Computed values

Task: estimate the AM05 result for ordered Ni2Ge0.5Sn0.5 in P-6m2, no. 187 (pressure: 5 GPa).
Answer: volume 12 Å³/atom

Q: What does PBEsol give for Li2SnN2 in P-3m1, no. 164 (+1% uniaxial strain parallel to [0001])?
A: The mean transverse strain is -0.132 %.

Task: estimate the PBE result for ordered Ga0.4Al0.6P0.4As0.6 in R3m, no. 160.
Answer: mean electron mass 0.11 m_e

Task: estimate the LDA result for Al2AsSb in R3m.
Answer: calculated smallest direct gap 0.574 eV